Computed values

When (Y, Nb) co-doped monoclinic HfO2 (P21/c) with 3.12% Y and 3.12% Nb on the cation sites (0 GPa, Hf30YNbO64 quasirandom supercell, single configuration) is calculated with DFT-HSE06, the ⟨ε^S⟩, static relative permittivity is 17.4, the smallest eigenvalue of the static εr tensor at zero strain change is 14.5, the intermediate principal value of the clamped static dielectric tensor is 18.0 and the highest principal static relative permittivity at constant strain is 19.8. We ran ωB97X-D3(BJ) on gaseous Al(C5Me5)Me2 (name: dimethyl(pentamethylcyclopentadienyl)aluminium) and found that its distance from the Al centre to the nearest ligand C atom is 1.972 angstrom, its longest centre–ligand distance r_max(Al–C) is 2.284 angstrom, its angle C-Al-C is 109 degrees and its C-Al-C5Me5 angle is 126 degrees.